Calculated properties

(2×1)-reconstructed Si$_{0.5}$Ge$_{0.5}$(100) surface with each dimer atom terminated by one chlorine atom, etch step (*Si)SiCl3 + *Ge-Cl → *Si-*Ge + SiCl4(g), where the two that stay were already bonded before the step (SiCl4 leaving, with a neighbour's Cl; once the site has reacted with 2 Cl2), at the Si that starts bonded to Cl at 2.05, Cl at 2.05, Cl at 2.06 and Si at 2.46 Å, whose 2.46 Å bond breaks, 1.22 nm² cell by RPBE//r2SCAN+rVV10 (remark: not checked against measurements; includes the strain of a crowded layer; may include the relief of strain in an etched pit; one random arrangement of the alloy) -> ΔE to the adsorbed products, before desorption -1.88 eV
additional iridium atom in the amorphous Y$_2$O$_3$ matrix, charge +3, mean over cells' lowest sites by DFT-r2SCAN (remark: this method missed its lab check; a learned potential made the glass) -> shortest Ir–X distance (X = any atom) 1.98 Å
hexagonal NbN (space group P$\bar{6}$m2, No. 187), Ta in solid solution, rich limits set by the pure elements or spontaneous vacancies, ignoring other compounds by optB86b-vdW on r2SCAN geometries (remark: not checked against measurements; the whole cell distorts, so it may depend on the cell's size; this route is in doubt) -> equilibrium E$_a$ for interstitial diffusion from the ground-state site, Nb-rich 13.90 eV, equilibrium E$_a$ for interstitial diffusion from the ground-state site, N-rich 16.57 eV
[Al(C$_6$H$_4$O$_2$)$_3$]³⁻ trianion in the aqueous phase, octahedral, singlet, ligand bound by 6 phenolic O; ligand, in any protonation state: catecholate by ωB97M-V/SMD//B3LYP-D4 with 12 explicit outer waters -> total intrinsic atomic orbital (IAO) charge on the outer waters -0.72 e
amorphous Ga-Zn oxide (Ga:Zn = 5:1), Ga atom (with a share of the trapped electrons; neighbours O at 1.78, 1.96 and 2.01 Å; nearest metal Ga at 2.38 Å; 3.2 Å from the defect) at interstitial H (charge -1; as a hydroxyl; nearest metals Ga at 2.4 Å, Ga at 2.5 Å, Ga at 2.9 Å, Ga at 3.0 Å and Ga at 3.2 Å) by HSE06 ΔSCF on r2SCAN geometries (remark: not checked against measurements; a learned potential made the glass; metals trap two of the electrons; includes a lasting rearrangement of the glass; without the cell's charged background, about 0.2 eV higher per unit of positive charge) -> core-electron binding energy shift ΔCEBE of Ga 2p from the Ga mean in the defect-free film -0.89 eV
thermal ALD of CoSi2 on Si-terminated CoSi2(111) from CoCp(CO)2, then SiH3N(CH3)2, doses: 10 Pa for 2 s then 100 Pa for 10 s, with 5 s purges by a mean-field microkinetic model on rev-vdW-DF2 (worse than guessing on published processes) (remark: this model missed its lab check; growth from the precursor alone may be false; the model has no sink for the precursor's carbon, so any that stays limits growth; no growth of CoSi2, with solid C favoured; that may be false, as this functional puts deposition too far uphill) -> net Co GPC at 400 °C 0.040 atoms/nm², net Si GPC at 400 °C 0.081 atoms/nm²
cubic In$_2$O$_3$, (Si$_{In}$–Zn$_{In}$) defect complex, charge 0, on the In site with 6 O at 2.13 to 2.23 Å, atom: Si with 4 O at 1.65 to 1.70 Å, part of the defect by r2SCAN ΔSCF (remark: such values missed their lab check; the frozen core may make Si's shifts 10 to 20% too large) -> Si 2p core-level binding energy shift relative to substitutional Si on the In site in charge state +1 -0.87 eV, Si 2p initial-state CLS vs. Si_In (q = +1) -1.19 eV, final-state screening term in ΔE$_B$(Si 2p) relative to Si_In(q = +1) 0.32 eV
V_Si + 3 H near the SiO$_2$/Si(001) interface (model 2), 2.7 Å into the Si from interface 1 by TASK (remark: one site in one model; one charge is only metastable; includes a wider rearrangement of the stack; the same calculation in HSE06 missed its lab check) -> 0/-1 trap level above the silicon valence band edge 1.05 eV